Simulation summary

Br3 Ga1 In1 (space group P2₁/c, No. 14) was studied in r²SCAN+rVV10, where its shear modulus equals 5 GPa and its Young's modulus equals 14 GPa.
a (111)-oriented In2 Sc1 Sn1 surface (space group P4/mmm, No. 123) was studied in r2SCAN meta-GGA, where its adsorption energy of whole CO2 in r2SCAN equals -0.26 eV.
Interstitial H (Hᵢ) in Br4 In1 Na1 (space group P2₁2₁2₁, No. 19) was studied in r²SCAN+rVV10, against HSE06's band edges, where its defect's deepest level, from the nearer band edge equals 1.28 eV, its defect's donor level, below the conduction-band bottom equals 1.28 eV and its formation energy of interstitial H⁺ at the valence-band top equals -0.67 eV.
Within r2SCAN meta-GGA, interstitial S (Sᵢ) in zinc nitride (Zn₃N₂) (space group Ia-3, No. 206) is found to have a binding energy of one added S atom of -1.45 eV, a volume that one added S atom takes up of 17.1 Å³ and a change of the cell's net moment with one S atom added of 0.00 μB.
a (107)-oriented Co2 Ni3 surface (space group I4/mmm, No. 139) was studied in r2SCAN meta-GGA, where its surface energy equals 2.4 J/m2.
Within r²SCAN+U, Ce4 F24 Na4 Rb7 Sr1 (space group Cmm2, No. 35) (remark: the magnetic order is undecided) is found to have a net moment of 0.1 μB/atom.
PdAg24Sn7 (space group Imm2) was studied in r2SCAN meta-GGA, where its volume equals 19 Å³/atom.
Hf1 O5 Te1 (space group P2₁/c, No. 14) was studied in HSE06 hybrid DFT, where its calculated band gap equals 4.2 eV.
Within HSE06 hybrid DFT, Na2ZnNb(PO4)3 (space group Cc) is found to have a calculated least direct gap of 4.05 eV, a calculated band gap with spin-orbit coupling of 4.03 eV, a density of 3.34 g/cm³ and an energy above competing phases of 53 meV/atom.
Within r2SCAN meta-GGA, the (1-11) surface of Al7VSi8O28 (space group P1) is found to have a surface energy of 1.1 J/m2.
Within DFT-LDA, N5 Y4 Zr1 (space group I4/m, No. 87) is found to have a net moment of 0.0 μB/atom.
Within r2SCAN meta-GGA, V2Ru3Si (space group Cmmm) is found to have an energy of formation of -0.5 eV/atom.
Within r2SCAN meta-GGA, Al1 Ga2 Ti1 (space group P4/mmm, No. 123) is found to have a density of 5.82 g/cm³, an energy above competing phases of 72 meV/atom, a cohesive energy of 3.85 eV/atom and a states at Fermi level of 0.55 per eV per atom.
BaSn3O4 (space group P-62c) (element: Sn) was studied in r2SCAN meta-GGA, where its range of the isomer shifts of ¹¹⁹Sn's sites equals 0.00 mm/s and its quadrupole splitting of ¹¹⁹Sn equals 2.31 mm/s.
Ba2ZnAs2 (space group Ibam) was studied in HSE06 hybrid DFT, where its net moment equals 0.0 μB/atom.
a (10-17)-oriented B2 Mg1 O6 Zr1 surface (space group R-3, No. 148) was studied in r2SCAN meta-GGA, where its surface energy equals 0.9 J/m2.
Within r²SCAN+rVV10, against HSE06's band edges, Li replacing Cd (Li_Cd) in ordered Mg₀.₇₅Cd₀.₂₅Se (space group P-43m, No. 215) is found to have a defect's acceptor level, above the valence-band top of 0.89 eV and a defect's deepest level, from the nearer band edge of 0.89 eV.
Within r²SCAN+rVV10, Bi1 Rb1 Te2 (space group R-3m, No. 166) is found to have a net moment of 0.0 μB/atom.
Within r2SCAN meta-GGA, Nb2 Ta2 Ti1 (space group I4/mmm, No. 139) is found to have a density of 11.04 g/cm³, an energy above competing phases of 51 meV/atom, a cohesive energy of 6.65 eV/atom and a states at Fermi level of 1.37 per eV per atom.
Within r²SCAN+rVV10, a (0001)-oriented Cu3 K3 P2 surface (space group R-3m, No. 166) is found to have an ionization energy of 2.0 eV.
Au1 Cs1 Sn1 Te3 (space group C2/m, No. 12) was studied in HSE06 hybrid DFT, where its calculated least direct gap equals 0.74 eV and its calculated band gap with spin-orbit coupling equals 0.77 eV.
In2 O5 Pb1 (space group Pnma, No. 62) (spin-unpolarized) was studied in r2SCAN meta-GGA, where its volume equals 13 Å³/atom.
Within r²SCAN+U, scaled to measurement, β-MgMoO4 (space group C2/m) is found to have an energy of Mn²⁺'s emission from r2SCAN+U of 1.64 eV.
Ni1 O6 Os2 (space group P321, No. 150) was studied in r2SCAN meta-GGA, where its density equals 9.72 g/cm³, its energy above competing phases equals 6 meV/atom, its cohesive energy equals 5.37 eV/atom and its states at Fermi level equals 0.09 per eV per atom.